Computed values

Q: What does HSE06 on r2SCAN geometries give for an O atom (bonded to 1 In, 1 Ga and 1 Zn; 2.74 Å from the defect) at interstitial H (charge -1; as H on metal; nearest metals Zn at 1.6 Å, Zn at 1.7 Å, Zn at 3.0 Å, Ga at 3.1 Å and Zn at 3.2 Å) in amorphous InGaZnO4 (remark: such values missed their lab check; a learned potential made the glass; usually not the lowest form at this charge)?
A: The quadrupole coupling C_Q of ¹⁷O is 4.63 MHz.